DFT results

Compound  Space group  Case  Theory  Remark  Result
GaLi2BC2  No. 187  -  SevenNet-0 (machine-learned potential)  -  elastic constant C11 210.3 GPa; elastic constant C12 246.4 GPa; elastic constant C13 16.35 GPa; elastic constant C33 130.9 GPa; elastic constant C44 35.84 GPa
titanium dioxide (TiO2)  No. 137  -  GGA-PBE  doubtful: the cell is unstable against strain in DFT  elastic constant C11 230.8 GPa; elastic constant C12 345.6 GPa; elastic constant C13 62.96 GPa; elastic constant C33 131.6 GPa; elastic constant C44 -105.5 GPa
ZnPbSSe  No. 156  -  PET-MAD-S 1.6 (machine-learned potential)  -  elastic constant C11 55.85 GPa; elastic constant C12 35.48 GPa; elastic constant C13 25.07 GPa; elastic constant C33 70.29 GPa; elastic constant C44 -249.1 GPa
fcc tantalum  -  -  CHGNet 0.3.0 (machine-learned potential)  doubtful: the cell is unstable against strain in DFT  elastic constant C11 110.7 GPa; elastic constant C12 141.8 GPa; elastic constant C44 34.12 GPa
AlPdCuAg  No. 216  on the lattice of AgCuPdSn  PET-MAD-S 1.6 (machine-learned potential)  -  elastic constant C11 62.04 GPa; elastic constant C12 65.99 GPa; elastic constant C44 42.33 GPa
NiScO3  No. 146  -  PET-OMat-S (machine-learned potential)  -  elastic constant C11 185.8 GPa; elastic constant C12 171.4 GPa; elastic constant C13 91.62 GPa; elastic constant C33 215.8 GPa; elastic constant C44 -40.91 GPa
Al3Cu3N2F6  No. 115  -  PET-MAD-S 1.6 (machine-learned potential)  -  elastic constant C11 156.7 GPa; elastic constant C12 87.35 GPa; elastic constant C13 74.17 GPa; elastic constant C33 145.4 GPa; elastic constant C44 -1579 GPa
silver cobalt oxide (AgCoO2)  No. 166  -  MACE-MPA-0 (machine-learned potential)  doubtful: the cell is unstable against strain in DFT  elastic constant C11 234.5 GPa; elastic constant C12 81.49 GPa; elastic constant C13 98.92 GPa; elastic constant C33 223.6 GPa; elastic constant C44 -3.69 GPa
AgTaP2  R-3m  -  PET-OMAD-S (machine-learned potential)  -  elastic constant C11 121.8 GPa; elastic constant C12 67.04 GPa; elastic constant C13 94.01 GPa; elastic constant C33 208.4 GPa; elastic constant C44 9.30 GPa
TlRbTe2  No. 194  -  PET-OMat-S (machine-learned potential)  -  elastic constant C11 -13.45 GPa; elastic constant C12 63.95 GPa; elastic constant C13 14.50 GPa; elastic constant C33 36.24 GPa; elastic constant C44 4.86 GPa
NbCu  P63/mmc  -  MACE-MPA-0 (machine-learned potential)  -  elastic constant C11 114.7 GPa; elastic constant C12 205.8 GPa; elastic constant C13 106.5 GPa; elastic constant C33 145.4 GPa; elastic constant C44 27.73 GPa
SnZnO2  No. 99  -  MACE-MPA-0+D3(BJ) (machine-learned potential)  doubtful: it relaxed to a cell whose proportions differ from the given one's by over 8%  elastic constant C11 101.3 GPa; elastic constant C12 63.90 GPa; elastic constant C13 6.49 GPa; elastic constant C33 17.62 GPa; elastic constant C44 -1.98 GPa
SnInAuPd3  No. 156  -  MACE-MPA-0 (machine-learned potential)  -  elastic constant C11 156.7 GPa; elastic constant C12 105.4 GPa; elastic constant C13 75.70 GPa; elastic constant C33 175.8 GPa; elastic constant C44 13.79 GPa
CuLi2NaS2  No. 187  -  PET-OMat-S (machine-learned potential)  -  elastic constant C11 62.63 GPa; elastic constant C12 94.34 GPa; elastic constant C13 23.91 GPa; elastic constant C33 51.29 GPa; elastic constant C44 16.40 GPa
cadmium sulfide (CdS)  No. 154  -  LDA  doubtful: the cell is unstable against strain in DFT  elastic constant C11 7.89 GPa; elastic constant C12 -50.45 GPa; elastic constant C13 -21.26 GPa; elastic constant C33 66.45 GPa; elastic constant C44 29.00 GPa
rock-salt ZrO  Fm-3m  -  PET-OMat-S (machine-learned potential)  -  elastic constant C11 420.2 GPa; elastic constant C12 81.99 GPa; elastic constant C44 -38.62 GPa
silver antimonate (AgSbO3)  No. 148  on the lattice of KSbO3  GGA-PBE  -  elastic constant C11 111.3 GPa; elastic constant C12 25.86 GPa; elastic constant C13 -33.28 GPa; elastic constant C33 -27.77 GPa; elastic constant C44 -9.42 GPa
NiW2  Fm-3m  -  MACE-MPA-0 (machine-learned potential)  doubtful: the cell is unstable against strain in DFT  elastic constant C11 242.9 GPa; elastic constant C12 233.9 GPa; elastic constant C44 -49.29 GPa
Co  I4/mmm  -  PET-OMat-S (machine-learned potential)  doubtful: the cell is unstable against strain in DFT  elastic constant C11 159.1 GPa; elastic constant C12 218.2 GPa; elastic constant C13 147.8 GPa; elastic constant C33 268.8 GPa; elastic constant C44 125.8 GPa
NaInCl4  P3m1  on the lattice of NaInBr4  PBE+D3(BJ)  -  elastic constant C11 10.36 GPa; elastic constant C12 1.57 GPa; elastic constant C13 -18.84 GPa; elastic constant C33 -33.68 GPa; elastic constant C44 2.74 GPa
InBN2  No. 156  -  GGA-PBE  doubtful: the cell is unstable against strain in DFT  elastic constant C11 -332.5 GPa; elastic constant C12 659.5 GPa; elastic constant C13 99.27 GPa; elastic constant C33 521.1 GPa; elastic constant C44 22.85 GPa
Al2CuRh  No. 99  -  MACE-MPA-0 (machine-learned potential)  -  elastic constant C11 87.38 GPa; elastic constant C12 133.8 GPa; elastic constant C13 80.23 GPa; elastic constant C33 265.2 GPa; elastic constant C44 74.04 GPa
Ga5N4Sb  No. 119  -  GFN1-xTB (tight binding)  doubtful: it relaxed to a cell whose proportions differ from the given one's by over 8%  elastic constant C11 110.7 GPa; elastic constant C12 59.78 GPa; elastic constant C13 80.42 GPa; elastic constant C33 140.9 GPa; elastic constant C44 -219.0 GPa
sodium indate (NaInO2)  No. 166  -  MACE-MPA-0+D3(BJ) (machine-learned potential)  doubtful: the cell is unstable against strain in DFT  elastic constant C11 146.8 GPa; elastic constant C12 55.17 GPa; elastic constant C13 40.01 GPa; elastic constant C33 238.5 GPa; elastic constant C44 -28.87 GPa